Calculated properties

Calculations on Zn substituting for Si in Sc5Si2Bi [Fmmm] (1 in 8) with rev-vdW-DF2 yield a density of states N(E) averaged over approximately E$_F$ ± 0.4 eV of 1.153 states/eV per atom. With MACE-MPA-0 (machine-learned potential), we obtain for the (100) face of ZrPbO$_4$ [No. 109] (10.4 Å thick film) an E$_{surf}$ of 0.7 J m-2. Calculations on neutral Vac_Cu in Cu2CeSi2 [I4/mmm] (25-atom cell, from the pure elements) with DFT (PBEsol) yield a formation energy E$_f$ of 1.3 eV. With r2SCAN meta-GGA, we obtain for a neutral lead-on-barium antisite (Pb$_\text{Ba}$) in Ba$_2$PbRuO$_6$ [No. 87] (simulation box of 30 atoms) a density of states N(E) averaged over approximately E$_F$ ± 0.4 eV of 0.143 states/eV per atom, a spin polarization near the Fermi level of 12.64 %, a net spin magnetic moment per cell of 9.065 Bohr magnetons and a maximum local spin moment of 1.817 Bohr magnetons.